{"formula": "Zr5Pb3Se", "sg": "P63/mcm", "xc": "r2SCAN", "bulk modulus [GPa]": 110}
{"formula": "ErMn2Si2", "sg": "I4/mmm", "xc": "r2SCAN", "bulk modulus [GPa]": 133}
{"formula": "C12H12Cl4Cu2N6", "sg": "C2/c", "xc": "r2SCAN+rVV10", "bulk modulus [GPa]": 15}
{"formula": "CsIn3O5", "sg": "Pnma", "xc": "r2SCAN", "bulk modulus [GPa]": 88}
{"formula": "Gd3Pd7P4", "sg": "C2/m", "xc": "r2SCAN", "bulk modulus [GPa]": 139}
{"formula": "SrBiO3", "sg": "R-3", "xc": "r2SCAN", "bulk modulus [GPa]": 93}
{"formula": "Sc4InSnN2", "sg": "P-6m2", "xc": "r2SCAN", "bulk modulus [GPa]": 113}
{"formula": "Tl3VO4", "sg": "Imm2", "xc": "r2SCAN", "bulk modulus [GPa]": 27}
{"formula": "alpha-lithium uranyl phosphate", "xc": "r2SCAN", "bulk modulus [GPa]": 49}
{"formula": "Sc2HfTiP4", "sg": "P2/m", "xc": "r2SCAN", "bulk modulus [GPa]": 122}
{"formula": "Sr2Ir4ZnSb3", "sg": "P-4m2", "xc": "r2SCAN", "bulk modulus [GPa]": 125}
{"formula": "LaSnGe", "sg": "Cmcm", "xc": "r2SCAN", "bulk modulus [GPa]": 64}
{"formula": "EuB6", "sg": "Pm-3m", "xc": "r2SCAN", "bulk modulus [GPa]": 157, "observed": "bulk modulus 157 GPa (single crystal, 298 K, X-ray compression)"}
{"formula": "Dy2CoSi2", "sg": "C2/m", "xc": "r2SCAN", "bulk modulus [GPa]": 102}
{"formula": "CdZn2O3", "sg": "Cc", "xc": "r2SCAN", "bulk modulus [GPa]": 133}
{"formula": "BaPF", "sg": "Cmcm", "xc": "r2SCAN", "bulk modulus [GPa]": 50}
{"formula": "Sc8AsSe3S4", "sg": "R-3m", "xc": "r2SCAN", "bulk modulus [GPa]": 96}
{"formula": "Ag(C4H4N2)(NO2)", "sg": "C2/c", "xc": "r2SCAN+rVV10", "bulk modulus [GPa]": 23}
{"formula": "Y3Mn2Sb3O14", "sg": "R-3m", "xc": "r2SCAN+U", "bulk modulus [GPa]": 174}
{"formula": "Ta2Rh3Ir3", "sg": "Pmmm", "xc": "r2SCAN", "bulk modulus [GPa]": 318}
{"formula": "Ag8Zn", "sg": "I4/mmm", "xc": "r2SCAN", "bulk modulus [GPa]": 105}
{"formula": "RhPt2Au", "sg": "R-3m", "xc": "r2SCAN", "bulk modulus [GPa]": 214}
{"formula": "PbCuF6", "sg": "P-1", "xc": "r2SCAN", "bulk modulus [GPa]": 25}
{"formula": "Ag2ZnGeTe4", "sg": "I-42m", "xc": "r2SCAN+rVV10", "bulk modulus [GPa]": 48}
{"formula": "Y3IrAl3Sn2", "sg": "P-62m", "xc": "r2SCAN", "bulk modulus [GPa]": 88}
{"formula": "La3Pt4Zn4", "sg": "Immm", "xc": "r2SCAN", "bulk modulus [GPa]": 102}
{"formula": "CuTeSe3", "sg": "P-1", "xc": "r2SCAN+rVV10", "bulk modulus [GPa]": 21}
{"formula": "BaGaO(BO3)", "sg": "Pccn", "xc": "r2SCAN", "bulk modulus [GPa]": 68}
{"formula": "Ba3Ni2Sb4", "sg": "C2/m", "xc": "r2SCAN+rVV10", "bulk modulus [GPa]": 35}
{"formula": "Sr2CuO2I2", "sg": "I4/mmm", "xc": "r2SCAN+rVV10", "bulk modulus [GPa]": 37}
{"formula": "Gd4IrIn", "sg": "F-43m", "xc": "r2SCAN", "bulk modulus [GPa]": 65}
{"formula": "Ag2AuSnSe4", "sg": "I-42m", "xc": "r2SCAN+rVV10", "bulk modulus [GPa]": 55}